Crystal  Space group  System  Theory  Remark  Result  lab value
AgAl$_3$As$_2$Te$_2$  No. 115  -  HSE12s  -  calculated max. energy gap near E$_F$ 1.532 eV; calculated energy separation between the highest filled and lowest empty states 1.532 eV  -
tetragonal perovskite PbTiO$_3$  -  Ga-for-Pb substitution (Ga$_{Pb}$), 25% Ga  mBJ  doubtful  calculated max. energy gap near E$_F$ 1.207 eV  -
Na$_3$VO$_3$S  No. 161  -  CAM-B3LYP  -  calculated max. energy gap near E$_F$ 7.337 eV; calculated energy separation between the highest filled and lowest empty states 7.337 eV  -
ordered InTe$_{0.25}$S$_{0.75}$  No. 6  Ge-for-In substitution (Ge$_{In}$) (site 3 of 4), 25% Ge  HSE06  -  calculated max. energy gap near E$_F$ 0.279 eV; calculated energy separation between the highest filled and lowest empty states 0.000 eV  -
SiO$_2$  No. 229  B-for-Si substitution (B$_{Si}$), 1 in 8  optPBE-vdW  -  calculated max. energy gap near E$_F$ 4.756 eV; calculated energy separation between the highest filled and lowest empty states 0.023 eV  undoped SiO2 (quartz, P3121): band gap 9.0 eV (approximate)
scheelite HfGeO$_4$  -  -  RS-DDH  -  calculated max. energy gap near E$_F$ 6.772 eV; calculated energy separation between the highest filled and lowest empty states 6.772 eV  -
AsGa  -  Br-on-As substitution, 1 of 27 replaced  BEEF-vdW  -  calculated max. energy gap near E$_F$ 0.305 eV; calculated energy separation between the highest filled and lowest empty states 0.000 eV  undoped AsGa (F-43m): band gap 1.4 eV (300 K)
KTlCl$_2$  No. 123  -  DD-r2SCANH  -  calculated max. energy gap near E$_F$ 3.854 eV; calculated energy separation between the highest filled and lowest empty states 3.854 eV  -
Mg$_3$Pb$_4$S$_3$Se$_4$  No. 160  Sn-for-Pb substitution (Sn$_{Pb}$) (site 2 of 4), 8.33% Sn  HSE06  -  calculated max. energy gap near E$_F$ 0.708 eV; calculated energy separation between the highest filled and lowest empty states 0.708 eV  -
Cd$_4$Zn$_4$Se$_7$Te  No. 156  neutral Se vacancy defect (Vac$_{Se}$) (site 6 of 7), 48-atom cell  r2SCAN  -  calculated max. energy gap near E$_F$ 0.483 eV; calculated energy separation between the highest filled and lowest empty states 0.483 eV  -
SrZrO3  Pnma  Se substituting for O (site 2 of 2), 1 in 24  ωB97X  -  calculated max. energy gap near E$_F$ 9.160 eV; calculated energy separation between the highest filled and lowest empty states 9.160 eV  -
Rb$_2$GeCl$_4$Br$_2$  No. 139  -  HSE06  -  calculated max. energy gap near E$_F$ 2.620 eV; calculated energy separation between the highest filled and lowest empty states 2.617 eV  -